- clean InN(0001) 2x2, In adatom model, reaction H2(g) → H* + H* (dissociative adsorption; H goes to the In adatom and H to the In rest atom) at an adatom and the nearest rest atom (bare In and bare In), 1.30 nm² surface cell: HSE06-D3(BJ)//r2SCAN+rVV10 (remark: not checked against measurements; the path was followed in a higher electronic state) energy of reaction, from isolated reactants to product -0.76 eV
- CH3CH* + O* → CH2CH* + OH* step on the (321) surface of Mo: rev-vdW-DF2 (remark: not checked against measurements) reaction energy E_rxn, non-interacting separate adsorbates -0.06 eV
- loss of one F atom from adsorbed AlHF2 to the surface, forming AlHF* and F*, on Al-terminated Al3Ta(110): RPBE//rev-vdW-DF2 (remark: this method puts whole depositions too far uphill) reaction energy E_rxn, non-interacting separate adsorbates 0.71 eV
- reaction of adsorbed N(CH3)2 with adsorbed CH3OH to form adsorbed HN(CH3)2 and CH3O on W(110): RPBE//rev-vdW-DF2 (remark: not checked against measurements) reaction energy E_rxn, non-interacting separate adsorbates -0.72 eV
- the reaction CH3C(CH)OH* → CH3C(CH)O* + H* on Si-terminated NiSi2(111): RPBE//rev-vdW-DF2 (remark: not checked against measurements) reaction energy E_rxn, non-interacting separate adsorbates -0.51 eV
- clean Ru(0001), reaction AlMe2(OiPr) → AlMe(OiPr)* + Me* (AlMe2(OiPr) = isopropoxodimethylaluminium) at a full inhibitor layer of butanethiol (bound by BuSH → C4H9S* + ½ H2; 5.7 per nm²), 1.57 nm² supercell: optB88-vdW//r2SCAN+rVV10 (remark: not checked against measurements; the inhibitors move aside, over an unknown barrier) ΔE, separated reactants → adsorbed products 1.62 eV
- Si(100) (2×1) reconstructed surface with every dimer atom capped by one H, reaction Si-H* + Ru(EtCp)(dmpd) → Si-Ru(dmpd)* + EtCpH (with further changes of bonds; Ru(EtCp)(dmpd) = (2,4-dimethylpentadienyl)(ethylcyclopentadienyl)ruthenium), 1.18 nm² supercell: optB88-vdW//r2SCAN+rVV10 (remark: not checked against measurements) ΔE, separated reactants → adsorbed products 0.03 eV
- AlH(CH2CHCH2)* → AlH* + CH2CHCH2* on Al/Ir-terminated IrAl(110): r2SCAN+rVV10//rev-vdW-DF2 (remark: this method puts whole depositions too far uphill) reaction energy E_rxn, non-interacting separate adsorbates -0.16 eV
- hydroxylated m-ZrO2(-111) with 4.5 bridging OH/nm², reaction O-H* + Hf(NMe2)4 → O-Hf(NMe2)3* + HNMe2 (Hf(NMe2)4 = tetrakis(dimethylamido)hafnium), 1.33 nm² supercell: optB88-vdW//r2SCAN+rVV10 (remark: not checked against measurements) net reaction energy with reactants and products at infinite separation -3.00 eV
- amorphous Ta2O5 with 4.7 OH per nm², reaction O-H* + HfCl4 → O-HfCl3* + HCl at a full inhibitor layer of (dimethylamino)trimethylsilane (bound by SiMe3(NMe2) + H* → SiC3H9* + C2H7N; 3.9 per nm²), 1.27 nm² cell: rev-vdW-DF2//r2SCAN+rVV10 (remark: not checked against measurements; one patch of a glass that a learned potential made; the slab has a lower form) net reaction energy with reactants and products at infinite separation 1.69 eV
- loss of one Cl atom from adsorbed SiHCl2 to the Cu(111) surface, leaving SiHCl* and Cl*: RPBE//rev-vdW-DF2 (remark: not checked against measurements) reaction energy E_rxn, non-interacting separate adsorbates 0.17 eV
- bare amorphous HfO2, reaction MoO2Cl2 → MoO2Cl* + Cl* at a full inhibitor layer of butanethiol (bound by BuSH → C4H9S* + H*; 0.8 per nm²), 1.19 nm² cell: rev-vdW-DF2//r2SCAN+rVV10 (remark: not checked against measurements; one patch of a glass that a learned potential made) ΔE, separated reactants → adsorbed products -2.06 eV
- CH3CH(CH2)NC(CH3)NCH(CH3)CH3* dissociation to CH3CH(CH)NC(CH3)NCH(CH3)CH3* + H* on the CoAl(110) surface exposing both Al and Co: RPBE//rev-vdW-DF2 (remark: not checked against measurements; the program warned about an electronic state) reaction energy E_rxn, non-interacting separate adsorbates -0.13 eV
- a-SiC:H (42 at.% H, Si40C44H60), reaction Si-CH3 + NH3 → Si-NH2 + CH4 of one molecule with one Si-CH3 bond, one representative site: d(Si–C) = 1.89 Å, attacked Si neighbors 4 C, leaving C neighbors 3 H + 1 Si, ∠Si–C–X = 111°, 111°, 112° from this bond: PBE0-D3(BJ) on r2SCAN+rVV10 geometries (remark: the same calculation in r2SCAN+rVV10 missed its lab check on reaction energies; the glass is a bond-switching model) ΔE_r (free gas + empty glass → reacted glass + free gaseous byproduct, < 0 if favorable) -0.66 eV
- the reaction Ru(CH3)Cl(CO)3* → RuCl(CO)3* + CH3* on Al-terminated RuAl(100): optB88-vdW//rev-vdW-DF2 (remark: this method puts whole depositions too far uphill) reaction energy E_rxn, non-interacting separate adsorbates -0.85 eV
- elementary step SiHN(C(CH3)(NCH3))(CH3)* → SiN(C(CH3)(NCH3))(CH3)* + H* on the (0001) surface of cobalt: rev-vdW-DF2 (remark: not checked against measurements) reaction energy E_rxn, non-interacting separate adsorbates -0.17 eV